Calculated properties

PBEsol run on (10-10)-oriented LiCd surface (R-3m), film 3.5 angstroms in thickness finished: work function = 3.4 eV
PBE run on (0001)-oriented Zr3N2 surface (R-3c), film 7.9 angstroms in thickness finished: work function = 4.4 eV
optB88-vdW run on Ni2SeTe (R3m), nanosheet, 4 layers thick (remark: doubtful) finished: work function = 5.0 eV
LDA run on (100)-oriented C54 titanium disilicide surface (Fddd), film 4.8 angstroms in thickness finished: work function = 4.1 eV; vs lab value: TiSi2 (Fddd): work function 4 eV (approximate mid-value of reported values)